Computed values

## rubidium azide (RbN3) [R-3m]
evGW0@r2SCAN results
computed band gap Eg: 7.11 eV

## SeO3 [P-421c], at 2 GPa
TASK results
computed band gap Eg: 3.72 eV

## Co3 Ti2 Zr1 [P4/mmm]
HSEsol results
computed band gap Eg: 0.00 eV

## Ba2ZnO3 [Immm], +2% uniaxial strain along [100]
evGW0@r2SCAN results
computed band gap Eg: 2.06 eV

## Fe1 Hf2 Mg1 [P4/mmm]
DFT (LDA) results
computed band gap Eg: 0.00 eV

## Mo2VReTe8 [Imm2], -1% biaxial strain in the (010) plane
PBEsol+DMFT results
computed band gap Eg: 0.59 eV

## Mo1 Si2 W2 [P4/mbm]
DFT (LDA) results
computed band gap Eg: 0.00 eV

## Cd2Zn2Se3Te [P3m1]
hybrid DFT (HSE06) results
computed band gap Eg: 0.81 eV